Simulation summary

Formula & Space group & Method & Result \\
\hline
monoclinic HfRh$_{3}$Si$_{2}$ & #12 & DFT-r2SCAN & mean Bader charge (Hf) 1.86 e; mean Bader charge (Rh) -1.09 e; mean Bader charge (Si) 0.70 e \\
V2Co9Ni & P4/mmm & DFT-r2SCAN & mean Bader charge (V) 1.08 e; mean Bader charge (Co) -0.22 e; mean Bader charge (Ni) -0.18 e \\
triclinic CsRbSnTe$_{3}$ & #2 & r2SCAN+rVV10 & mean Bader charge (Cs) 0.78 e; mean Bader charge (Rb) 0.80 e; mean Bader charge (Sn) 0.80 e; mean Bader charge (Te) -0.80 e \\
orthorhombic MnB$_{4}$O$_{7}$ (manganese(II) tetraborate) & #63 & r2SCAN+U & mean Bader charge (Mn) 1.59 e; mean Bader charge (B) 2.44 e; mean Bader charge (O) -1.62 e \\
monoclinic LaHgGe & #12 & DFT-r2SCAN & mean Bader charge (La) 1.47 e; mean Bader charge (Hg) -0.55 e; mean Bader charge (Ge) -0.92 e \\
EuCuCmTe3 & Cmcm & r2SCAN+rVV10 & mean Bader charge (Eu) 1.42 e; mean Bader charge (Cu) 0.14 e; mean Bader charge (Cm) 1.60 e; mean Bader charge (Te) -1.05 e \\
TlIn3Br8 & C2/m & r2SCAN+rVV10 & mean Bader charge (Tl) 0.74 e; mean Bader charge (In) 1.23 e; mean Bader charge (Br) -0.56 e \\
monoclinic TiTa$_{5}$C$_{3}$ & #12 & DFT-r2SCAN & mean Bader charge (Ti) 1.43 e; mean Bader charge (Ta) 1.02 e; mean Bader charge (C) -2.18 e \\
monoclinic MgFeCr$_{4}$O$_{8}$ & #8 & r2SCAN+U & mean Bader charge (Mg) 1.75 e; mean Bader charge (Fe) 1.44 e; mean Bader charge (Cr) 1.85 e; mean Bader charge (O) -1.33 e \\
Ba7PdAu4 & Cm & DFT-r2SCAN & mean Bader charge (Ba) 1.11 e; mean Bader charge (Pd) -1.59 e; mean Bader charge (Au) -1.54 e \\
triclinic C$_{17}$H$_{14}$FIO$_{2}$S & #2 & r2SCAN+rVV10 & mean Bader charge (C) 0.05 e; mean Bader charge (H) 0.06 e; mean Bader charge (O) -1.24 e; mean Bader charge (S) 1.34 e; mean Bader charge (I) 0.14 e; mean Bader charge (F) -0.70 e \\
orthorhombic Ni$_{13}$Pt$_{3}$ & #38 & DFT-r2SCAN & mean Bader charge (Ni) 0.14 e; mean Bader charge (Pt) -0.61 e \\
rhombohedral Ba$_{3}$In$_{2}$Sn$_{7}$ & #166 & DFT-r2SCAN & mean Bader charge (Ba) 1.22 e; mean Bader charge (In) -0.05 e; mean Bader charge (Sn) -0.51 e \\
monoclinic ordered Sn$_{0.5}$Ge$_{0.5}$F$_{3}$ & #12 & DFT-r2SCAN & mean Bader charge (Sn) 1.75 e; mean Bader charge (Ge) 2.80 e; mean Bader charge (F) -0.76 e \\
monoclinic LaYAu$_{4}$ & #12 & DFT-r2SCAN & mean Bader charge (La) 1.65 e; mean Bader charge (Y) 1.82 e; mean Bader charge (Au) -0.87 e \\
rhombohedral Cs$_{2}$Cu$_{3}$ZnF$_{12}$ & #166 & DFT-r2SCAN & mean Bader charge (Cs) 0.95 e; mean Bader charge (Cu) 1.67 e; mean Bader charge (Zn) 1.55 e; mean Bader charge (F) -0.71 e \\
YMg2Ir & Pnma & DFT-r2SCAN & mean Bader charge (Y) 1.51 e; mean Bader charge (Mg) 1.30 e; mean Bader charge (Ir) -4.10 e \\
rhombohedral CsCo$_{2}$PdBr$_{8}$ & #148 & r2SCAN+U+rVV10 & mean Bader charge (Cs) 0.86 e; mean Bader charge (Co) 1.07 e; mean Bader charge (Pd) 0.69 e; mean Bader charge (Br) -0.46 e \\
monoclinic C$_{9}$H$_{6}$O$_{3}$OsTe & #14 & r2SCAN+rVV10 & mean Bader charge (Os) 0.79 e; mean Bader charge (H) 0.01 e; mean Bader charge (C) 0.27 e; mean Bader charge (O) -1.19 e; mean Bader charge (Te) 0.25 e \\
monoclinic C$_{6}$H$_{6}$O$_{5}$S & #14 & r2SCAN+rVV10 & mean Bader charge (C) 0.49 e; mean Bader charge (H) 0.32 e; mean Bader charge (O) -1.25 e; mean Bader charge (S) 1.43 e \\
TlCdRhCl6 & P312 & r2SCAN+rVV10 & mean Bader charge (Tl) 0.80 e; mean Bader charge (Cd) 1.21 e; mean Bader charge (Rh) 1.03 e; mean Bader charge (Cl) -0.51 e \\
triclinic C$_{35}$H$_{33}$NO$_{4}$S & #1 & r2SCAN+rVV10 & mean Bader charge (C) 0.04 e; mean Bader charge (H) 0.06 e; mean Bader charge (O) -1.29 e; mean Bader charge (N) -1.40 e; mean Bader charge (S) 3.17 e \\
Rb2TlTaS4 & I-4 & r2SCAN+rVV10 & mean Bader charge (Rb) 0.84 e; mean Bader charge (Tl) 0.62 e; mean Bader charge (Ta) 2.08 e; mean Bader charge (S) -1.09 e \\
orthorhombic Sr$_{2}$Pt$_{5}$Ag$_{5}$ & #47 & DFT-r2SCAN & mean Bader charge (Sr) 1.49 e; mean Bader charge (Pt) -0.57 e; mean Bader charge (Ag) -0.03 e \\